DFT results

Compound; Case; Functional; Ground-state q_Bader(Ga) [e]; Shift in the QTAIM atomic charge of Ga from its value in the defect-free crystal [e]
gallium arsenide; Bi dopant on a Ga site (BiGa), charge +2, atom: Ga with 4 As at 2.44 to 2.48 Å, 4.1 Å from the defect; r²SCAN; 0.66; -0.01